DFT results

PBEsol ΔSCF on r2SCAN+rVV10 geometries gives an O atom (in a molecule with no bond to the surface; bonded to C and Pd; one of 4 alike) of intact adsorbed Pd(acac)2 on SiO2(101) (α-cristobalite, single SiOH: 4.9 nm⁻²) (surface concentration Γ = 0.61 nm⁻²) (remark: its lab check passed, but had no case like this) an O 1s BE (vs. E_vac of the adsorbate-free surface, one-point calibration to experiment) of 537.99 eV and an O 1s chemical shift referenced to the substrate's own O 1s line of 0.05 eV.
HSE06 ΔSCF on r2SCAN+rVV10 geometries predicts that a surface O atom (bonded to H and 3 Al; 0.1 Å below the adsorbate-free surface's top heavy atom) beside the adsorbed product of the step NH3 → NH2* + H* (NH3 dissociates at a bond to H) on bare α-Al2O3(0001) (coverage 0.73 per nm²) (remark: the product may have lower forms) has an O 1s BE (vs. E_vac of the adsorbate-free surface, one-point calibration to experiment) of 537.69 eV and an O 1s chemical shift referenced to the substrate's own O 1s line of 2.45 eV.
PBEsol ΔSCF on r2SCAN+rVV10 geometries predicts that a surface O atom (bonded to 3 La, and to Si of the adsorbate; 0.5 Å above the adsorbate-free surface's top heavy atom) beside reacted SiH2Cl2 (split into ClH2Si (on La and O) and Cl (on La)) on bare hexagonal La2O3(0001) (coverage 0.83 per nm²) (remark: its lab check passed, but had no case like this; other products may be lower; a little less sure, as it converged slowly) has an O 1s BE (vs. E_vac of the adsorbate-free surface, one-point calibration to experiment) of 535.58 eV.
PBEsol ΔSCF on r2SCAN+rVV10 geometries gives an O atom (bonded to C and Si, and to 2 Hf of the surface) of intact adsorbed Si(OEt)4 on HfO2(001) (monoclinic, clean surface) (surface concentration Γ = 0.95 nm⁻²) (remark: its lab check passed, but had no case like this; the surface is metastable, as it has a lower form; partly dissociated, with a bond stretched by over 18%; at best metastable, as a reacted form is lower) an O 1s BE (vs. E_vac of the adsorbate-free surface, one-point calibration to experiment) of 537.72 eV and an O 1s chemical shift referenced to the substrate's own O 1s line of 1.54 eV.
HSE06 ΔSCF on r2SCAN+rVV10 geometries predicts that a surface O atom (bonded to Ga, and to Mo of the adsorbate; 1.7 Å below the adsorbate-free surface's top heavy atom) beside intact adsorbed MoF6 on (010) β-Ga2O3 hydroxylated to 5.8 bridging and 5.8 terminal OH/nm² (surface concentration Γ = 0.73 nm⁻²) (remark: its lab check passed, but had no case like this; at best metastable, as a reacted form is lower; a bond of the surface opens; less sure, as electrons probably drifted into a level that the hole pulls down) has an O 1s BE (vs. E_vac of the adsorbate-free surface, one-point calibration to experiment) of 537.32 eV and an O 1s chemical shift referenced to the substrate's own O 1s line of 1.57 eV.
HSE06 ΔSCF on r2SCAN+rVV10 geometries predicts that an O atom (in ClMoO2; bonded to Mo; one of 2 alike) of reacted MoO2Cl2 (split into ClHMoO3 (with OH from the slab, with no bond to the surface) and Cl (on Zn)) on hydroxylated wurtzite ZnO(10-10), with 3.0 terminal OH, 3.0 bridging OH and 3.0 H2O per nm² of surface (surface concentration Γ = 0.75 nm⁻²) (remark: its lab check passed, but had no case like this; other products may be lower; less sure, as electrons probably drifted into a level that the hole pulls down) has an O 1s BE (vs. E_vac of the adsorbate-free surface, one-point calibration to experiment) of 536.30 eV and an O 1s chemical shift referenced to the substrate's own O 1s line of 1.35 eV.
PBEsol ΔSCF on r2SCAN+rVV10 geometries gives a surface O atom (bonded to H and Zr, and to Si of the adsorbate; 0.9 Å above the adsorbate-free surface's top heavy atom) beside intact adsorbed SiH3(NiPr2) on hydroxylated monoclinic ZrO2(-111), with 4.5 bridging OH per nm² (coverage 0.75 per nm²) (remark: its lab check passed, but had no case like this; a bond of the surface opens) an O 1s BE (vs. E_vac of the adsorbate-free surface, one-point calibration to experiment) of 536.81 eV and an O 1s chemical shift referenced to the substrate's own O 1s line of 1.98 eV.